First-principles data

1. Si2Cl6 adsorbed on Si0.5Ge0.5(100), with OH on each dimer's Si and H on its Ge, on alternate sides of the row, coverage 0.82 per nm², intact: r²SCAN+rVV10 (remark: one random arrangement of the alloy) minimum nonbonded Si(ads)···O(surf) distance 2.92 Å, maximum change in Si–Si bond length upon adsorption 0.029 Å, largest-magnitude change in Si-Cl bond length on adsorption (signed) 0.015 Å